Simulation summary

rhombohedral Mg₆ZnO₇ [R3̄m], oxygen-site chlorine (Cl_O) (site 2 of 4), 14.3% Cl-doped by DFT (PBE) → average of the 6 shortest interatomic distances from the doping site 2.718 Å, ΔV_atom/V_atom 21.98 %